HISS gives a regular Ge-Ge bond with added H and OH near the interface of GeO2 on Ge(001) (1.1 Å into the Ge from interface 1) (remark: one site in one model; a lower structure may be missing; not checked against measurements) a ΔE_rxn for passivation against H2 and O2 molecules at a mid-gap E_F of Ge (negative exothermic) of -2.42 eV and a passivation reaction energy (negative if exothermic) from H2O (Fermi level at mid-gap of Ge) of 0.34 eV. HSE predicts that a regular Si-Si bond with added H and OH near the interface of SiO2 on Si(001) (0.2 Å into the amorphous SiO2 from interface 2) (remark: one site in one model; a lower structure may be missing; its depth differs with its charge; not checked against measurements) has a ΔE_rxn for passivation against H2 and O2 molecules at a mid-gap E_F of Si (negative exothermic) of -2.65 eV and a passivation reaction energy (negative if exothermic) from H2O (Fermi level at mid-gap of Si) of -0.03 eV.